First-principles data

1. GeO2 (amorphous), one H2 molecule: r2SCAN on r2SCAN+rVV10 geometries (remark: not checked against measurements; a learned potential made the glass) solution energy at the lowest site (from the free gas, negative if bound, median over 5 cells) -0.06 eV